Calculated properties

| Compound | Symmetry | System | Method | Remark | Result |
|---|---|---|---|---|---|
| cubic As1 Cr3 | Pm$\bar{3}$n | neutral H in an interstitial position, 32-atom cell | OFR2 | - | electronic DOS in a window of about ±0.4 eV centered on the Fermi energy 0.880 states/eV per atom |
| monoclinic Ga3 In1 N2 Sb2(010) | Cm | 7.6 Å film | rev-vdW-DF2 | - | VBM depth below vacuum 4.89 eV |
| HfCrAl4 | Pmma | - | MACE-MPA-0 (machine-learned potential) | - | bulk modulus B$_0$ 103 GPa |
| orthorhombic Ga3 Ir4 Ni1 Y2 | C222 | Ir-site Fe (site 1 of 3), 1 in 12 | PET-OMat-S (machine-learned potential) | - | substitution energy 0.78 eV |
| cubic Al1 La1 Y1 Zn1 | F$\bar{4}$3m | neutral La monovacancy, 32-atom cell | DFT-LDA | - | electronic DOS in a window of about ±0.4 eV centered on the Fermi energy 0.793 states/eV per atom |
| Na2AlBS4 | C2 | - | HSE06+BSE | - | electron–hole binding energy of the lowest direct excitonic state 0.648 eV; reflectance at 589 nm 15.73 %; n(589 nm) 2.315 |
| monoclinic C2 N3 Ta4 W1 | Cm | neutral N antisite on the C site (site 2 of 2), 30-atom cell, from the pure elements | DFT (PBEsol) | - | ΔE$_f$ -1.91 eV |
| hexagonal Mo1 N5 Ta2 W2 | P$\bar{6}$m2 | - | r2SCAN meta-GGA | - | electronic DOS in a window of about ±0.4 eV centered on the Fermi energy 0.371 states/eV per atom |
| tetragonal Mn4 P2 U1(001) | P4$_2$/mnm | 5.4 Å film | DFT-LDA | doubtful | electronic DOS in a window of about ±0.2 eV centered on the Fermi energy 1.920 states/eV per atom; electron spin polarization in an energy window around E$_F$ 26.86 %; maximum local spin moment 1.696 Bohr magnetons |
| tetragonal Au1 Br4 Cl2 Cu1 Rb2(100) | I4/mmm | 7.4 Å film | HSE06 hybrid DFT | doubtful: it includes the strain energy of another functional's geometry | surface formation energy 0.09 J m⁻² |
| monoclinic Co1 Fe1 Pt2 | Cm | neutral Pt antisite on the Co site, 36-atom cell, from the pure elements | r2SCAN meta-GGA | doubtful: this method may have relaxed the cell to another structure than the given one | ΔE$_f$ 0.22 eV |
| YRuGa5 | P4/mmm | Fe substituting for Ru, 1 in 4 | r2SCAN-L | - | electronic DOS in a window of about ±0.4 eV centered on the Fermi energy 0.370 states/eV per atom |
| Hf2Zr2Pt3Au | I4mm | - | r2SCAN+SOC | - | electronic DOS in a window of about ±0.4 eV centered on the Fermi energy 0.807 states/eV per atom; ΔH$_{mix}$ relative to HfZrAu$_2$ (P4mm) and HfZrPt$_2$ (P4mm) 19.97 meV/atom |
| Pd4Au3In2 | C2/m | - | r2SCAN meta-GGA | - | E$_f$ -0.39 eV per atom |
| Cl2 Mo1 O2 | - | O-site N (site 2 of 2) in a sheet, 12.5% N | r2SCAN meta-GGA | - | VBM depth below vacuum 8.06 eV |
| cubic Al2 B1 Rh6(111) | Fm$\bar{3}$m | 13.5 Å film | DFT (PBEsol) | - | surface formation energy 2.17 J m⁻² |
| D019 Ti$_3$Sn | P6$_3$/mmc | Sn-site Ag, 8.33% Ag | DFT-LDA | doubtful: the average over energy may be far from the value at the Fermi level itself, and can even change the other way | electronic DOS in a window of about ±0.4 eV centered on the Fermi energy 1.169 states/eV per atom |
| tetragonal Co4 Cu1 Ga5(110) | P4/mmm | 8.0 Å film | r2SCAN meta-GGA | - | surface formation energy 1.37 J m⁻² |
| tetragonal O4 Sr5(001) | I4/m | 10.4 Å film | DFT (PBEsol) | - | VBM depth below vacuum 2.27 eV |
| cubic Ca3 N1 Zn1 | Pm$\bar{3}$m | - | PET-MAD-S 1.6 (machine-learned potential) | - | mean atomic volume 22.8 Å³/atom |
| Fe2NiAs | I-4 | (110) surface, 12.9 Å film | HSE06 hybrid DFT | - | net magnetization 1.53 μ_B/atom |
| BaLaTe2 | R-3m | - | r2SCAN+rVV10 | - | E$_f$ -1.95 eV per atom |
| tetragonal Ge1 Ni5 Si1 | P4/mmm | neutral Ni monovacancy (11-fold site), 28-atom cell | HSE06 hybrid DFT | - | electronic DOS in a window of about ±0.4 eV centered on the Fermi energy 0.215 states/eV per atom |
| cubic Cl6 Cs2 Mn1 Tl1 | Fm$\bar{3}$m | - | r2SCAN meta-GGA | - | mean atomic volume 30.6 Å³/atom |